PBE gives AlB2-type ScZn2 a shear modulus μ of 51.3 GPa and an E-modulus of 126 GPa.
r²SCAN+rVV10 predicts that Rb3Au3PbTe (R3m) has a shear modulus μ of 10 GPa and an E-modulus of 26 GPa.
r2SCAN predicts that Ti2Ta2VC5 (#139) has a shear modulus μ of 217 GPa and an E-modulus of 524 GPa.
r2SCAN predicts that EuZrP2 (#166) has a shear modulus μ of 62.8 GPa and an E-modulus of 152 GPa.